1. O vacancy with added NH near the interface of SiO2 on Si(001) (model 2), depth in a-SiO2 = 1.4 Å, relative to interface 1: r²SCAN (remark: one site in one model; this method missed its lab check) relaxed N-H bond length, charge 0 1.019 Å, harmonic N-H stretch wavenumber, charge state 0 3453 cm⁻¹, anharmonic N–H stretching frequency, charge state 0 3303 cm⁻¹, harmonic N-D stretching-mode wavenumber in the 0 charge state 2523 cm⁻¹, anharmonically corrected N-D stretch wavenumber for charge state 0 2442 cm⁻¹
2. N dangling bond back-bonded to two Si with H added, near the interface of Si3N4 with the polar faces of GaN, Si3N4/GaN interface #1 (Ga-polar, (0001)), 5.4 Å on the amorphous Si3N4 side: r²SCAN (remark: one site in one model; this method missed its lab check) relaxed N-H bond length, charge 0 1.009 Å, harmonic N-H stretch wavenumber, charge state 0 3560 cm⁻¹, anharmonic N–H stretching frequency, charge state 0 3405 cm⁻¹, harmonic N-D stretching-mode wavenumber in the 0 charge state 2601 cm⁻¹, anharmonically corrected N-D stretch wavenumber for charge state 0 2518 cm⁻¹